First-principles data

Formula  Case  Functional  Remark  Result
orthorhombic Hf0.5Zr0.5O2 between TiN(111) electrodes with 5.6 more O per nm²  F on O's site (3.8 Å into the orthorhombic Hf0.5Zr0.5O2 from the electrode's outer plane that the polarization points towards; nearest its centre are F at 0.0 Å, Hf at 2.1 Å and Zr at 2.2 Å) in a stack  PBEsol on r2SCAN geometries  atoms' shifts narrowly missed their lab check; one small model of the interface; the oxide has a head-to-head domain wall  defect-induced Hf 4f BE shift in the initial-state approximation (one atom, 2.1 Å from the defect center) 0.28 eV; defect-induced Zr 3d BE shift in the initial-state approximation (one atom, 2.2 Å from the defect center) 0.10 eV; defect-induced Hf 4f BE shift in the initial-state approximation (one atom, 2.2 Å from the defect center) 0.18 eV; defect-induced O 1s BE shift in the initial-state approximation (one atom, 2.3 Å from the defect center) 0.06 eV; defect-induced ΔE_B(O 1s) (initial state, averaged over 2 atoms 2.6 Å from the defect center, lower of 2 distinct values there) 0.07 eV; initial-state contribution to the defect-induced O 1s binding-energy shift ΔE_B of an individual atom 2.6 Å from the defect center (algebraically higher of 2 distinct shifts at that distance) 0.15 eV
metal-insulator-metal stack of monoclinic (010) HfO2 with (001) TiN electrodes  interstitial O (4.1 Å into the monoclinic HfO2(010) from the electrode's outer plane; nearest its centre are O at 0.0 Å, Hf at 1.9 Å and Hf at 2.0 Å) in a stack  PBEsol on r2SCAN geometries  atoms' shifts narrowly missed their lab check; one small model of the interface; the stack has a lower, rebuilt form; includes a wider rearrangement of the stack; atoms move off their sites  defect-induced Hf 4f XPS binding energy shift in the initial-state approximation for the one atom of the lower-valued of 2 types located 3.5 Å from the center of the defect -0.56 eV; initial-state contribution to the defect-induced Hf 4f binding-energy shift ΔE_B of an individual atom 3.5 Å from the defect center (algebraically higher of 2 distinct shifts at that distance) -0.07 eV; defect-induced O 1s XPS binding energy shift in the initial-state approximation for the one atom of the lower-valued of 2 types located 3.7 Å from the center of the defect -0.47 eV; initial-state contribution to the defect-induced O 1s binding-energy shift ΔE_B of an individual atom 3.7 Å from the defect center (algebraically higher of 2 distinct shifts at that distance) -0.13 eV
single-layer WS2 with an amorphous HfO2 overlayer  O dangling bond (backed by one Hf) (charge -1; 2.0 Å into the amorphous HfO2 from the interface; nearest its centre are O at 0.0 Å, Hf at 1.9 Å and Hf at 2.1 Å) in a stack  PBEsol on HSE06+D3(BJ) geometries  atoms' shifts narrowly missed their lab check; one small model of the interface  initial-state contribution to the defect-induced Hf 4f binding-energy shift ΔE_B of an individual atom 3.6 Å from the defect center (algebraically higher of 2 distinct shifts at that distance) -0.06 eV; defect-induced S 2p BE shift in the initial-state approximation (one atom, 3.9 Å from the defect center) -0.08 eV; defect-induced Hf 4f BE shift in the initial-state approximation (one atom, 3.9 Å from the defect center) -0.13 eV; defect-induced O 1s BE shift in the initial-state approximation (one atom, 4.0 Å from the defect center) -0.20 eV
amorphous HfO2 on amorphous In3GaZn2O8  O vacancy with added NH (charge +2; 0.4 Å into the amorphous In3GaZn2O8 from the interface; nearest its centre are H at 1.7 Å, N at 1.7 Å and O at 1.9 Å) in a stack  PBEsol on HSE06 geometries  atoms' shifts narrowly missed their lab check; one small model of the interface; includes a wider rearrangement of the stack; the passivant doesn't stay bonded at the defect; a lower structure may be missing  defect-induced Hf 4f BE shift in the initial-state approximation (one atom, 2.8 Å from the defect center) 0.20 eV; defect-induced O 1s BE shift in the initial-state approximation (one atom, 3.1 Å from the defect center) 2.11 eV; defect-induced Hf 4f BE shift in the initial-state approximation (one atom, 3.1 Å from the defect center) 0.10 eV; defect-induced Zn 2p BE shift in the initial-state approximation (one atom, 3.2 Å from the defect center) 0.52 eV; defect-induced O 1s BE shift in the initial-state approximation (one atom, 3.2 Å from the defect center) 0.17 eV; defect-induced O 1s BE shift in the initial-state approximation (one atom, 3.3 Å from the defect center) 0.23 eV
amorphous HfO2 on amorphous In2O3  O vacancy with 2 La in place of 2 Hf beside it (charge +2; 1.5 Å into the amorphous HfO2 from the interface; nearest its centre are La at 1.7 Å, La at 1.7 Å and O at 2.1 Å) in a stack  PBEsol on HSE06 geometries  atoms' shifts narrowly missed their lab check; one small model of the interface; includes a wider rearrangement of the stack  defect-induced Hf 4f BE shift in the initial-state approximation (one atom, 3.2 Å from the defect center) -0.08 eV; defect-induced In 3d BE shift in the initial-state approximation (one atom, 3.3 Å from the defect center) 0.28 eV; defect-induced O 1s BE shift in the initial-state approximation (one atom, 3.4 Å from the defect center) 0.07 eV; defect-induced O 1s BE shift in the initial-state approximation (one atom, 3.5 Å from the defect center) 0.25 eV; defect-induced O 1s BE shift in the initial-state approximation (one atom, 3.6 Å from the defect center) 0.33 eV; defect-induced O 1s BE shift in the initial-state approximation (one atom, 3.7 Å from the defect center) 0.25 eV